DFT results

H2 adsorbed on Mo(110) precovered with 10.7 F per nm², 1.12 nm² cell
functional: rev-vdW-DF2
remark: this method missed its lab check on clean surfaces; an adsorbed state may be short-lived; it may split as it lands; the layer has a lower arrangement that the search missed
adsorption energy difference from the bare surface (positive if weaker): 0.10 eV